With r2SCAN, we obtain for B4 ZnO with 4.17 uncompensated O vacancies per 100 O sites (Zn₄₈O₄₆ periodic cell, no epitaxial constraint, relaxed lattice, free of domain walls) (remark: not checked against measurements; may be wrong, to judge by measurements) a piezoelectric constant d33 of 10.9 pm/V, a piezoelectric constant d31 of -5.1 pm/V, a piezoelectric constant d15 of -10.7 pm/V and a piezoelectric constant d33,f of a clamped film (along c) of 5.89 pm/V.
Calculations on Sc-substituted wurtzite GaN (41.7% of all cation sites) with neighboring c-plane cation layers filled one by one (Ga₂₈Sc₂₀N₄₈ periodic cell, no epitaxial constraint, relaxed lattice, free of domain walls) with HSE06 (remark: the same calculation in r2SCAN+rVV10 missed its lab check) yield a piezoelectric constant d33 of 6.4 pm/V, a piezoelectric constant d31 of -2.7 pm/V, a piezoelectric constant d15 of -4.7 pm/V and a piezoelectric constant d33,f of a clamped film (along c) of 4.03 pm/V.
With r2SCAN, we obtain for ZrO₂:(Mg,Mo) in the polar Pca2₁ phase, on 3.12% and 3.12% of cation sites respectively (0 GPa, Zr₃₀MgMoO₆₄ quasirandom supercell, single configuration, single domain, 1-axis on the long axis, 3-axis on the polarization vector as defined from cubic fluorite) (remark: not checked against measurements) a piezoelectric constant d33 of -2.8 pm/V, a piezoelectric constant d31 of -10.0 pm/V, a piezoelectric constant d32 of -3.4 pm/V, a piezoelectric constant d15 of -6.4 pm/V, a piezoelectric constant d24 of 8.6 pm/V and a piezoelectric constant d33,f of a clamped film (along c) of -5.76 pm/V.
With r2SCAN+rVV10, we obtain for polar orthorhombic (Pca21) HfO2 with N on 3.12% of the anion sites and F on 3.12% of the anion sites (stress-free Hf₃₂O₆₀N₂F₂ cell, monodomain, 1 = long axis, 3 = polarization direction with fluorite as the nonpolar reference) (remark: not checked against measurements) a piezoelectric constant d33 of -1.3 pm/V, a piezoelectric constant d31 of -2.5 pm/V, a piezoelectric constant d32 of -1.9 pm/V, a piezoelectric constant d15 of -2.4 pm/V, a piezoelectric constant d24 of 6.1 pm/V and a piezoelectric constant d33,f of a clamped film (along c) of -2.67 pm/V.
Calculations on wurtzite AlN with Sc on 37.5% of the cation sites (stress-free, one quasi-random Al30Sc18N48 cell, single domain) with HSE06 yield a piezoelectric constant d33 of 27.9 pm/V, a piezoelectric constant d31 of -10.0 pm/V, a piezoelectric constant d15 of -2.2 pm/V and a piezoelectric constant d33,f of a clamped film (along c) of 13.57 pm/V.
Calculations on polar orthorhombic (Pca21) ZrO2 with N on 3.12% of the anion sites and H on 3.12% of the anion sites (stress-free, Zr32O60N2H2 cell, single domain, axis 1 the long one and 3 along the polarization as counted from fluorite) with HSE06 (remark: not checked against measurements) yield a piezoelectric constant d33 of -0.7 pm/V, a piezoelectric constant d31 of -3.7 pm/V, a piezoelectric constant d32 of -2.6 pm/V, a piezoelectric constant d15 of -3.4 pm/V, a piezoelectric constant d24 of 6.9 pm/V and a piezoelectric constant d33,f of a clamped film (along c) of -2.48 pm/V.
With HSE06, we obtain for wurtzite Al₀.₇₅Sc₀.₂₅N doped with Zn on 18.8% of cation sites and charge-compensated by vacancies on 6.25% of the N sites (stress-free, Al₂₇Sc₁₂Zn₉N₄₅ SQS supercell, one configuration, monodomain) (remark: the same calculation in r2SCAN+rVV10 missed its lab check) a piezoelectric constant d33 of 18.8 pm/V, a piezoelectric constant d31 of -6.6 pm/V, a piezoelectric constant d15 of -2.5 pm/V and a piezoelectric constant d33,f of a clamped film (along c) of 11.13 pm/V.
With r2SCAN, we obtain for wz-GaN with a cation-site Y concentration of 50% (stress-free, Ga₂₄Y₂₄N₄₈ SQS supercell, one configuration, monodomain) (remark: the same calculation in r2SCAN+rVV10 missed its lab check) a piezoelectric constant d33 of 40.9 pm/V, a piezoelectric constant d31 of -18.4 pm/V, a piezoelectric constant d15 of -1.9 pm/V and a piezoelectric constant d33,f of a clamped film (along c) of 15.33 pm/V.
Calculations on wurtzite GaN with Li on 4.17% of the cation sites and Zr on 8.33% of the cation sites (stress-free, one quasi-random Ga42Zr4Li2N48 cell, single domain) with r2SCAN+rVV10 (remark: this method missed its lab check) yield a piezoelectric constant d33 of 4.7 pm/V, a piezoelectric constant d31 of -2.2 pm/V, a piezoelectric constant d15 of -3.6 pm/V and a piezoelectric constant d33,f of a clamped film (along c) of 3.29 pm/V.
Calculations on Pca2₁ Hf₀.₅Zr₀.₅O₂ with 3.12% C on the cation sites (0 GPa, Zr₁₆Hf₁₅CO₆₄ quasirandom supercell, single configuration, single domain, 1-axis on the long axis, 3-axis on the polarization vector as defined from cubic fluorite) with PBEsol (remark: not checked against measurements) yield a piezoelectric constant d33 of -1.4 pm/V, a piezoelectric constant d31 of -2.5 pm/V, a piezoelectric constant d32 of -2.3 pm/V, a piezoelectric constant d15 of -2.8 pm/V, a piezoelectric constant d24 of 7.5 pm/V and a piezoelectric constant d33,f of a clamped film (along c) of -2.98 pm/V.
With r2SCAN, we obtain for wurtzite AlN with Mg on 25% of the cation sites and Hf on 25% of the cation sites (stress-free, one quasi-random Al24Mg12Hf12N48 cell, single domain) (remark: the same calculation in r2SCAN+rVV10 missed its lab check; uncertain, as one strain is very soft) a piezoelectric constant d33 of 42.0 pm/V, a piezoelectric constant d31 of -14.5 pm/V and a piezoelectric constant d15 of -2.4 pm/V.
Calculations on Pca2₁ ZrO₂ with 12.5% Sn on the cation sites (0 GPa, Zr₂₈Sn₄O₆₄ quasirandom supercell, single configuration, single domain, 1-axis on the long axis, 3-axis on the polarization vector as defined from cubic fluorite) with LDA (remark: not checked against measurements) yield a piezoelectric constant d33 of -4.4 pm/V, a piezoelectric constant d31 of -4.1 pm/V, a piezoelectric constant d32 of -2.2 pm/V, a piezoelectric constant d15 of -3.4 pm/V, a piezoelectric constant d24 of 6.7 pm/V and a piezoelectric constant d33,f of a clamped film (along c) of -6.26 pm/V.